Simulation summary

Calculations on a Zn atom (bonded to 4 O; 3.80 Å from the defect) at an O vacancy holding two H (charge 0; as two H on metals; the missing O was bonded to 4 In; nearest metals In at 2.1 Å, In at 2.2 Å, In at 2.7 Å, In at 3.0 Å and In at 3.5 Å) in amorphous In-Zn oxide (In:Zn = 2:1) with HSE06 on r2SCAN geometries (remark: such values missed their lab check; a learned potential made the glass; the structure isn't a minimum in HSE06) yield a ⁶⁷Zn quadrupole coupling C_Q (eQV_zz/h) of -15.3 MHz.

With r2SCAN+rVV10//rev-vdW-DF2, we obtain for an adlayer of CH3O on Ru(10-15) (1.35 nm² cell) (remark: at best metastable in rev-vdW-DF2; a forced packing, past saturation) a ΔEf per adsorbate at θ = 12.6 nm⁻² (ref. CH4(g), H2O(g), H2(g)) of 1.23 eV.

Calculations on a single Co adatom on Si0.5Ge0.5(100)-(2×1), with one H on each dimer atom (including any reaction with the surface) with HSE06+D3(BJ)//r2SCAN+rVV10 (remark: the same calculation in r2SCAN+rVV10 missed its lab check; an atom lies within the surface; it reacts with the surface, and a lower structure may well be missing) yield an adatom adsorption energy vs. free atom, sign chosen so that positive means bound of 2.30 eV.

Calculations on atomic H adsorbed on Si(100)-(2×1), with one NH2 and one H on each dimer, and every NH2 on the same side of the row (coverage 0.85 per nm²) with rev-vdW-DF2//r2SCAN+rVV10 (remark: not checked against measurements; a self-trapped state could be lower; the gap nearly closes, so it's sensitive to the cell and method) yield an adsorption energy, negative when adsorption is favourable of -1.65 eV and a ΔE_ads relative to ½ H2(g) of 0.78 eV.

Calculations on wurtzite-structure AlN containing 12.5 at.% beryllium and 12.5 at.% germanium relative to total cations (stress-free, one quasi-random Al36Be6Ge6N48 cell) with LDA (remark: the same calculation in r2SCAN+rVV10 missed its lab check) yield a kt² of 5.9 %.

Calculations on HfO2 in the antipolar orthorhombic phase, space group Pbca (No. 61) (clamped to the polar phase's (111) plane at +3% biaxial strain, in its own lowest orientation) with r2SCAN+rVV10 (remark: not checked against measurements) yield a total energy difference with respect to the Pca2_1 ferroelectric film of -0.8 meV per formula unit.

Calculations on lone vanadium adatom on suspended monolayer 1H-TaS2 with a tantalum monovacancy with rev-vdW-DF2 (remark: the same calculation in r2SCAN+rVV10 missed its lab check) yield an adsorption energy at the most stable site, relative to the isolated atom (positive = bound) of 10.44 eV, an adsorption energy at the most stable site relative to bulk V, negative if more stable than the bulk of -4.87 eV and a ΔE at the most stable site, relative to an adatom on the defect-free sheet of -4.97 eV.

With r2SCAN, we obtain for Ag at the Σ27 (115)[1-10] symmetric tilt grain boundary in fcc Cu (substituting for Cu, 1.0 solute atoms per nm²) (remark: may depend on the cell's size) a minimum Ag–Cu separation of 2.58 Å, a Bader charge of the Ag solute of -0.12 e and a GB expansion along the plane normal, referenced to the clean GB of 0.04 Å.

With r2SCAN+rVV10, we obtain for CF4 adsorbed on bare Co(0001) (coverage 1.19 per nm², intact) an E_def,surf of 0.00 eV, an adsorbate distortion energy of 0.00 eV, an adsorbate-surface interaction energy E_int at the adsorbed geometry of -0.22 eV, a non-local van der Waals contribution to the adsorption energy of -0.18 eV, a ΔZPE_ads of 0.01 eV and a maximum adsorbate vibrational wavenumber (harmonic approximation) of 1245 cm⁻¹.

Calculations on the reaction Al* + 3 F* + 2 H(Me2amd)(g) → Al vacancy + AlF(Me2amd)2(g) + 2 HF(g) (Me2amd = N,N'-dimethylacetamidinate) at a top Al atom (originally bonded to 3 O and 3 F) on fluorine-passivated α-Al2O3(0001) with 15.3 fluorine atoms per nm² (1.37 nm² cell) with r2SCAN+rVV10 (remark: this method missed its lab check on which materials etch) yield an overall reaction energy, normalised to the number of atoms removed of 5.06 eV.

With HSE06, we obtain for a pair made of a substitutional Al impurity at the Si site and the H interstitial (Al_Si–H_i) in beta-silicon nitride (charge -1, spin 1/2, about Cs symmetry, nucleus: N with 2 Si at 1.70 Å and 1 Al at 1.84 Å, 2.37 Å from the atom with the most spin) (remark: this charge is never the stable one) an isotropic ¹⁴N hfcc of 8.66 MHz, a dipolar hyperfine coupling T of ¹⁴N (A∥ = A_iso + 2T) of 3.71 MHz, an atomic spin population (Voronoi partitioning) of 0.062 electrons, a s contribution to the site's PAW-sphere spin magnetisation of 0.004 electrons and a p-projected spin magnetization within the atom's PAW sphere of 0.044 electrons.

Calculations on interstitial H near the interface of nitrided SiO2 on the polar faces of 4H-SiC (1.0 Å into the amorphous SiO2 from interface 2, the C face, (000-1), of 4H-SiC against nitrided SiO2, bonded to 1 O at charge +1, bonded to 1 O at charge -1) with r2SCAN (remark: one site in one model; shallow levels aren't counted; the H stays a proton, with its electrons on the stack's own atoms) yield an equilibrium defect charge at EF − EV = 0, referenced to the 4H-SiC valence band of 1 e and a q(EF = EC), 4H-SiC of -1 e.

Calculations on the gas-phase reaction MoO2Br2 → MoOBr2 + O with CCSD(T)//PBE0-D3(BJ) (remark: not checked against measurements) yield a reaction enthalpy ΔrH at T = 298 K of 587.4 kJ mol⁻¹.

With HSE06, we obtain for a Si antisite on the C site (SiC) in 4H-silicon carbide in P63mc, No. 186 (4H polytype, charge +1, spin 1/2, on the quasi-cubic site of C, about C1 symmetry, nucleus: Si with 4 Si at 2.16 to 2.22 Å, part of the defect and with the most spin) an atomic spin population (Voronoi partitioning) of 0.248 electrons, a s contribution to the site's PAW-sphere spin magnetisation of 0.003 electrons, a p-projected spin magnetization within the atom's PAW sphere of 0.131 electrons and an atomic d spin population ρd (PAW sphere) of 0.009 electrons.

Calculations on the gas-phase dissociation Mo(MeCp)2 → Mo(MeCp) + MeCp with r2SCAN-D4//ωB97X-D3(BJ) (remark: not checked against measurements) yield a bond dissociation energy at 0 K of 5.15 eV.

Calculations on Si in place of one Mo atom 1.2 Å below the Si-terminated hexagonal MoSi2(10-11) surface (Si relaxes off the site) with BEEF-vdW on rescaled rev-vdW-DF2 geometries (remark: the same calculation in rev-vdW-DF2 missed its lab check on pure metals) yield a Si_Mo defect formation energy with chemical potentials from solid Si and solid Mo of 2.37 eV and an E_segr from a like site at 4.6 Å depth to this site (negative if exothermic) of -1.88 eV.